First-principles data

| formula | symmetry | method | result |
|---|---|---|---|
| TaRh₃Al₂ | P4/mmm | DFT-r2SCAN | Drude plasma frequency in the a direction 5.5 eV; Drude plasma energy ħω_p in the c direction 5.3 eV |
| YMnSi | Pnma | DFT-PBEsol | plasma frequency per spin channel 1.3 eV; N(EF) per spin 0.50 per eV per atom; EPC constant λ (each spin) 0.47; transport electron-phonon coupling constant for each spin channel 0.50 |
| LiCaPb | P-6m2 | DFT-r2SCAN | Drude plasma frequency in the a direction 2.6 eV; Drude plasma energy ħω_p in the c direction 2.6 eV |
| Mg₄IrCu | I422 | PBEsol+SOC | plasma frequency 2.5 eV; root mean square electron velocity on the Fermi surface 0.46 ×10⁶ m/s; D(EF) including both spins 0.20 per eV per atom; Eliashberg coupling constant λ 0.12; electron-phonon coupling parameter for transport 0.12; λtr-weighted median phonon energy 16 meV |
| Ca₃CuAg | P2₁/m | DFT-r2SCAN | plasma frequency 3.5 eV; root mean square electron velocity on the Fermi surface 0.47 ×10⁶ m/s; electron–phonon coupling-weighted log-average phonon energy ħω_log 9.5 meV; ħω̄_2 13 meV; λ⟨ω²⟩ 38 meV²; λ-weighted median phonon energy 9.6 meV |
| HfRh₄Zn₂In | P4/mmm | DFT-r2SCAN | plasma frequency 3.7 eV; root mean square electron velocity on the Fermi surface 0.65 ×10⁶ m/s; electron–phonon coupling-weighted log-average phonon energy ħω_log 15 meV; ħω̄_2 18 meV; λ⟨ω²⟩ 26 meV²; λ-weighted median phonon energy 17 meV |
| Ca₅Pd₆Ge₆ | Im-3m | DFT-r2SCAN | plasma frequency 3.9 eV; root mean square electron velocity on the Fermi surface 0.64 ×10⁶ m/s; D(EF) including both spins 0.29 per eV per atom; electron-phonon coupling parameter for transport 0.26; λtr-weighted median phonon energy 14 meV; ħω_ph at 50% of cumulative ρ(77 K) 12 meV |
| C14 ZrAl2 | P63/mmc | DFT-r2SCAN | Drude plasma frequency in the a direction 1.9 eV; Drude plasma energy ħω_p in the c direction 2.5 eV |
| Zr₆Bi₂P | P-62m | PBEsol+SOC | plasma frequency 2.2 eV; root mean square electron velocity on the Fermi surface 0.22 ×10⁶ m/s; D(EF) including both spins 0.80 per eV per atom; Eliashberg coupling constant λ 0.63; electron-phonon coupling parameter for transport 0.63; λtr-weighted median phonon energy 16 meV |
| Zr₂S | Pnnm | DFT-PBEsol | Drude plasma frequency in the a direction 1.5 eV; ħω_p,b 1.7 eV; Drude plasma energy ħω_p in the c direction 2.4 eV |
| ThHg2 | P63/mmc | PBEsol+SOC | plasma frequency 2.0 eV; root mean square electron velocity on the Fermi surface 0.31 ×10⁶ m/s; D(EF) including both spins 0.41 per eV per atom; Eliashberg coupling constant λ 0.27; electron-phonon coupling parameter for transport 0.30; λtr-weighted median phonon energy 8.7 meV |
| Ca₂Cu₂Ga | Immm | DFT-r2SCAN | Drude plasma frequency in the a direction 5.9 eV; ħω_p,b 4.3 eV; Drude plasma energy ħω_p in the c direction 2.7 eV |
| C14 CaMg₂ | - | DFT-r2SCAN | Drude plasma frequency in the a direction 4.2 eV; Drude plasma energy ħω_p in the c direction 4.4 eV |
| Li₂AgSn₂ | I4₁/amd | PBEsol+SOC | plasma frequency 4.3 eV; root mean square electron velocity on the Fermi surface 0.78 ×10⁶ m/s; D(EF) including both spins 0.25 per eV per atom; Eliashberg coupling constant λ 0.31; electron-phonon coupling parameter for transport 0.29; λtr-weighted median phonon energy 15 meV |
| SrIr₂In₂ | I4/mmm | PBEsol+SOC | plasma frequency 3.9 eV; root mean square electron velocity on the Fermi surface 0.55 ×10⁶ m/s; D(EF) including both spins 0.42 per eV per atom; Eliashberg coupling constant λ 0.30; electron-phonon coupling parameter for transport 0.29; λtr-weighted median phonon energy 8.2 meV |
| CaMg2Au4 | I4/mmm | PBEsol+SOC | Drude plasma frequency in the a direction 5.3 eV; Drude plasma energy ħω_p in the c direction 4.7 eV |